Simulation summary

Formula	Space group	System	Theory	Remark	Result
Sc3ZnAl3Si2	P-62m	Au substituting for Zn, 25% Au	r2SCAN	-	length of lattice vector a 6.714 angstrom; lattice constant c 3.970 angstrom; average nearest-neighbor distance at the 9-coordinate dopant site 2.671 angstrom; atomic volume change ΔΩ/Ω0 0.592 %
LaAg3Zn2	P63/mmc	-	r2SCAN	-	length of lattice vector a 4.571 angstrom; lattice constant c 13.44 angstrom
Ba2AuIn3Al4	P-4m2	Si replacing In (4-fold site), 16.7% Si	PBEsol	-	length of lattice vector a 4.627 angstrom; lattice constant c 11.30 angstrom; average nearest-neighbor distance at the 4-coordinate dopant site 2.563 angstrom; atomic volume change ΔΩ/Ω0 -2.259 %
BaAg7Zn5	Cm	In substituting for Ag (next to 6 Ag, 2 Ba and 4 Zn), 1 in 14	PBEsol	-	length of lattice vector a 10.70 angstrom; unit-cell parameter b 9.479 angstrom; lattice constant c 5.168 angstrom; average nearest-neighbor distance at the 12-coordinate dopant site 2.974 angstrom; atomic volume change ΔΩ/Ω0 1.296 %
La2Cu2O5	Pbam	Ta replacing Cu, 1 in 8	r2SCAN	-	length of lattice vector a 5.531 angstrom; unit-cell parameter b 10.48 angstrom; lattice constant c 4.018 angstrom; average nearest-neighbor distance at the 4-coordinate dopant site 1.954 angstrom; atomic volume change ΔΩ/Ω0 4.655 %
Sr4GeSeI2	P2/m	-	r2SCAN	-	length of lattice vector a 8.001 angstrom; unit-cell parameter b 4.654 angstrom; lattice constant c 8.338 angstrom
MgY2HfO6	P2_1/c	F replacing O (site 3 of 3), 1 in 24	HSE06	-	length of lattice vector a 5.429 angstrom; unit-cell parameter b 5.625 angstrom; lattice constant c 9.560 angstrom; average nearest-neighbor distance at the 4-coordinate dopant site 2.337 angstrom; atomic volume change ΔΩ/Ω0 1.068 %
Heusler MnCo2Ge	-	Cr replacing Co, 1 in 16	PBEsol	doubtful	length of lattice vector a 5.661 angstrom; average nearest-neighbor distance at the 8-coordinate dopant site 2.469 angstrom; atomic volume change ΔΩ/Ω0 0.400 %
KNaHg2Br6	R-3	-	r2SCAN	-	length of lattice vector a 7.164 angstrom; lattice constant c 23.91 angstrom
Nb2GaC	R-3m	Pb replacing Ga, 1 in 7	r2SCAN	-	length of lattice vector a 3.164 angstrom; lattice constant c 20.68 angstrom; average nearest-neighbor distance at the 12-coordinate dopant site 3.105 angstrom; atomic volume change ΔΩ/Ω0 2.251 %
CrPt	P4/mmm	-	PBEsol	not the ground state	length of lattice vector a 2.631 angstrom; lattice constant c 3.805 angstrom; density 15.57 g/cm³; average nearest-neighbor distance ⟨dNN⟩ 2.631 angstrom; minimum nearest-neighbour distance 2.631 angstrom
Mg2ScNi9	R-3m	Ca replacing Mg, 1 in 6	r2SCAN	-	length of lattice vector a 4.760 angstrom; lattice constant c 23.50 angstrom; average nearest-neighbor distance at the 15-coordinate dopant site 2.884 angstrom; atomic volume change ΔΩ/Ω0 1.475 %
ordered ZnS0.2Te0.05Se0.75	P1	-	HSE06	-	length of lattice vector a 10.60 angstrom; unit-cell parameter b 10.60 angstrom; lattice constant c 10.60 angstrom
BaLaAl2Ge2	P-3m1	Hg replacing Al, 1 in 8	r2SCAN	-	length of lattice vector a 4.330 angstrom; lattice constant c 9.709 angstrom; average nearest-neighbor distance at the 3-coordinate dopant site 2.588 angstrom; atomic volume change ΔΩ/Ω0 1.099 %
Al2Se2Te	I4_1md	I replacing Te, 1 in 8	HSE06	-	length of lattice vector a 7.402 angstrom; lattice constant c 10.71 angstrom; average nearest-neighbor distance at the 2-coordinate dopant site 2.682 angstrom; atomic volume change ΔΩ/Ω0 1.132 %
Li2CaPbCl6	R3	-	r2SCAN	-	length of lattice vector a 6.798 angstrom; lattice constant c 18.09 angstrom
Mn2Ir2Co2GaSi	P-4m2	Cu replacing Ga, 1 in 4	r2SCAN	-	length of lattice vector a 4.126 angstrom; lattice constant c 5.885 angstrom; average nearest-neighbor distance at the 8-coordinate dopant site 2.581 angstrom; atomic volume change ΔΩ/Ω0 -0.494 %
Cu2ZnSnS4	Pmn21	Hg substituting for Zn, 1 in 4	r2SCAN	-	length of lattice vector a 7.666 angstrom; unit-cell parameter b 6.649 angstrom; lattice constant c 6.342 angstrom; average nearest-neighbor distance at the 4-coordinate dopant site 2.549 angstrom; atomic volume change ΔΩ/Ω0 1.901 %
MgLu3Rh3Zn2	Amm2	-	r2SCAN	-	length of lattice vector a 3.845 angstrom; unit-cell parameter b 12.26 angstrom; lattice constant c 7.056 angstrom; density 9.872 g/cm³; average nearest-neighbor distance ⟨dNN⟩ 2.687 angstrom; mean Zn–neighbor distance (12 nearest neighbors) 2.948 angstrom
PdNi2Sn4	R-3m	-	r2SCAN	-	length of lattice vector a 4.153 angstrom; lattice constant c 26.81 angstrom
Fe5Co3Ni2	C2/m	-	r2SCAN	-	length of lattice vector a 11.78 angstrom; unit-cell parameter b 4.053 angstrom; lattice constant c 4.916 angstrom; density 8.342 g/cm³; average nearest-neighbor distance ⟨dNN⟩ 2.406 angstrom; conventional-cell β 103.6 °
GdCuCd	P31m	Pt replacing Cu (6-fold site), 1 in 9	PBEsol	-	length of lattice vector a 7.360 angstrom; lattice constant c 3.949 angstrom; average nearest-neighbor distance at the 6-coordinate dopant site 2.784 angstrom; atomic volume change ΔΩ/Ω0 0.832 %
SiO2	Im-3m	-	r2SCAN	-	length of lattice vector a 9.889 angstrom
In4NP3	R3m	-	r2SCAN	-	length of lattice vector a 4.021 angstrom; lattice constant c 79.14 angstrom